[BLYP+D3] ordered AlTeCl0.5Br0.5 [Cm]: lowest optical phonon at the zone centre (negative if imaginary) = 38.04 cm⁻¹
[r2SCAN+rVV10] Sc3BiSeTe5 [Cm], biaxially strained by -2% in the (100) plane: volume = 29.5 Å³/atom